Computed values

crystal, symmetry, case, theory, remark, result
Y8CuSe7, No. 139, "Te_{Se} defect (site 2 of 2), on 1 of 14 sublattice sites", DFT-LDA, -, density of states within about 0.4 eV of the Fermi level 0.494 states/eV per atom
NiCu3, No. 139, -, DFT (r2SCAN), -, lattice constant a 3.573 Å; lattice constant c 6.972 Å
Ag4Zn3(100) surface, No. 139, slab thickness = 6.1 Å, HISS, doubtful: it includes the strain energy of another functional's geometry, surface energy 1.0 J/m2
BiSb2GaTe6, P1, "neutral Te-on-Sb antisite (site 2 of 2), 30-atom cell, from the pure elements", r²SCAN+rVV10, doubtful: it includes the strain energy of another functional's geometry, defect formation energy 0.8 eV
Sc4Pt2AgZn, R-3m, "neutral Zn vacancy, 32-atom cell", hybrid DFT (HSE06), -, density of states within about 0.4 eV of the Fermi level 0.492 states/eV per atom
Y2C3N6, No. 12, "Er_{Y} defect, 25% Er substitution", DFT (PBEsol), -, calculated widest gap near the Fermi level 1.893 eV; calculated gap between filled and empty levels 0.265 eV
Bi3Sb3Se2Te7, No. 156, "P_{Te} defect (site 3 of 7), on 1 of 21 sublattice sites", HSE06+D3(BJ), "doubtful: the k-mesh, or the interpolation on it, may be too coarse", calculated widest gap near the Fermi level 0.315 eV
barium copper zinc oxide (Ba2CuZnO4), P4/mmm, "zinc-site boron, on 1 of 4 sublattice sites", optPBE-vdW, -, density of states within about 0.4 eV of the Fermi level 0.145 states/eV per atom
HfSn3S5Se3, No. 6, "neutral V_{S} defect (site 2 of 5), 36-atom simulation cell, with respect to the elemental phases", r²SCAN+D3(BJ), -, defect formation energy 3.1 eV
chalcostibite CuSbS2, -, "C_{S} defect (3-fold site), 12.5% C substitution", DFT (r2SCAN), "doubtful: the cells may differ in a second way, such as a distortion that only some of them made, so their differences needn't come from the stated change", mean distance from the doped site to its 3 nearest neighbours 2.060 Å; change in volume per atom -4.583 %
Ca2PtO4(100) surface, No. 55, slab thickness = 11.4 Å, vdW-DF-C09, -, electron affinity 3.4 eV
TaPt2Ni(100) surface, No. 59, slab thickness = 4.4 Å, SG4, doubtful: it includes the strain energy of another functional's geometry, surface energy 2.4 J/m2
Au7CuIn2Sb2, No. 69, "Ag_{Au} defect (6-fold site), on 1 of 14 sublattice sites", hybrid DFT (HSE06), -, density of states within about 0.4 eV of the Fermi level 0.321 states/eV per atom
lautite (CuAsS), -, -, DFT (r2SCAN), -, density of states within about 0.4 eV of the Fermi level 0.075 states/eV per atom
ZrFe4P2, No. 136, "neutral V_{P} defect, 28 atoms per supercell", hybrid DFT (HSE06), -, density of states within about 0.4 eV of the Fermi level 0.339 states/eV per atom; spin polarisation near the Fermi level -22.35 %; net spin moment of the cell 42.38 μB; largest spin moment on one atom 3.066 μB
InAl7As7Sb, No. 8, "neutral V_{As} defect (site 7 of 7), 48-atom simulation cell, with respect to the elemental phases", DFT (r2SCAN), doubtful, defect formation energy 4.6 eV
Li2SrAsH, No. 63, "neutral Li_{i} defect, 40-atom simulation cell, with respect to the elemental phases", DFT (PBEsol), -, defect formation energy 1.6 eV
HfZrAg(110) surface, No. 123, slab thickness = 9.0 Å, vdW-DF-cx, -, work function 3.9 eV
24R-SiC, R3m, "Pd substituting for Si (site 6 of 8), 12.5% Pd", hybrid DFT (HSE06), doubtful, net spin moment of the cell 0.080 μB
Fr2RbNbTe4, I-42m, "(100) surface, 9.2 Å film", BEEF-vdW, doubtful: it includes the strain energy of another functional's geometry, surface energy 0.2 J/m2
CaIn2Ir4Sn4(001) surface, No. 121, slab thickness = 9.6 Å, hybrid DFT (HSE06), doubtful, density of states within about 0.2 eV of the Fermi level 0.377 states/eV per atom
Tl2HgSe2(010) surface, No. 55, slab thickness = 17.1 Å, rev-vdW-DF2, -, electron affinity 4.4 eV
SrPbSe2(110) surface, No. 123, slab thickness = 18.4 Å, HISS+SOC, -, ionization energy 4.6 eV
SrMgGe(001) surface, No. 62, slab thickness = 4.2 Å, DFT (r2SCAN), -, electron affinity 1.9 eV
Pt5Se3S, No. 1, -, DFT (PBEsol), -, volume 18 Å³/atom
MoNi8, No. 139, -, MACE-MPA-0 (machine-learned potential), without LO-TO splitting, top optical phonon 246 cm-1
PbCd5S6, No. 6, "neutral V_{Cd} defect (site 3 of 5), 24-atom simulation cell, with respect to the elemental phases", PET-OMat-S (machine-learned potential), -, defect formation energy 3.0 eV
CaLaPdAu, -, "(110) film, roughly 10 angstroms thick", DFT (PBEsol), -, work function 2.8 eV
Sc5CN4, I4/m, "(001) surface, 4.5 Å film", DFT (PBEsol), -, work function 3.9 eV
Nb2Ru3Ni3Al4, No. 1, -, DFT (PBEsol), doubtful: it relaxed to a cell whose proportions differ from the given one's by over 8%, density of states within about 0.4 eV of the Fermi level 0.555 states/eV per atom
Sc2SbTe, R-3m, "Zr substituting for Sc, 1 in 14", r²SCAN+SOC, -, density of states within about 0.4 eV of the Fermi level 0.534 states/eV per atom
SrIrBN(100) surface, No. 129, slab thickness = 16.9 Å, r²SCAN+SOC, doubtful: it includes the strain energy of another functional's geometry, surface energy 1.6 J/m2